| crystal | space group | theory | remark | λ_a at 295 K, electron mean free path from (ρλ)_a/ρ_ph,a [nm] | b-axis electron mean free path at 295 K, ρλ/ρ_ph [nm] | c-axis electron mean free path at 295 K, ρλ/ρ_ph [nm] | current-weighted average electronic mean free path in the a direction at 295 K [nm] | current-weighted average electronic mean free path in the b direction at 295 K [nm] | electron mean free path along [001], weighted by contribution to the current, at 295 K [nm] |
|---|---|---|---|---|---|---|---|---|---|
| orthorhombic CaAg2 | #74 | r²SCAN + spin-orbit coupling + Boltzmann transport | the same calculation in r2SCAN missed its lab check | 21.2 | 18.3 | 19.8 | 22.0 | 20.0 | 20.3 |
| Ca2Pt2Cd | Immm | RPBE + Boltzmann transport | the same calculation in r2SCAN missed its lab check | 13.6 | 14.5 | 16.0 | 14.6 | 15.4 | 17.3 |